Computed values

Calculations on AgPd<sub>4</sub>La<sub>2</sub>Ge<sub>3</sub> [P-4m2] with r2SCAN yield a states at the Fermi level of 0.58 per eV per atom.
Calculations on SnZn<sub>5</sub>Y<sub>6</sub> [Immm] with r2SCAN yield a states at the Fermi level of 0.78 per eV per atom.
Calculations on Y2Mo2Si2C [C2/m] with r2SCAN yield a states at the Fermi level of 0.24 per eV per atom.
With r2SCAN, we obtain for Cu<sub>3</sub>Zr<sub>3</sub>O [Fd-3m] a states at the Fermi level of 0.74 per eV per atom.
Calculations on Sn<sub>5</sub>Pb<sub>2</sub>Ce<sub>3</sub> [Cmmm] with r2SCAN yield a states at the Fermi level of 0.59 per eV per atom.
With r2SCAN, we obtain for Pd<sub>3</sub>Hf [Pm-3m] a states at the Fermi level of 0.13 per eV per atom.
Calculations on La3Ag2In9 [Immm] with r2SCAN yield a states at the Fermi level of 0.47 per eV per atom.
With r2SCAN, we obtain for Ru<sub>4</sub>MnV<sub>3</sub> [Pmmm] a states at the Fermi level of 0.68 per eV per atom.
Calculations on aluminum (Al) [P-62m] with r2SCAN yield a states at the Fermi level of 0.41 per eV per atom.
With r2SCAN, we obtain for LiSrPu2N4 [Cmcm] a states at the Fermi level of 0.20 per eV per atom.
With r2SCAN, we obtain for Rh<sub>4</sub>ThB<sub>4</sub> [P4<sub>2</sub>/nmc] a states at the Fermi level of 0.35 per eV per atom.
Calculations on C<sub>16</sub>H<sub>8</sub>Br<sub>6</sub>IS<sub>12</sub> [P-1] with r2SCAN+rVV10 yield a states at the Fermi level of 0.11 per eV per atom.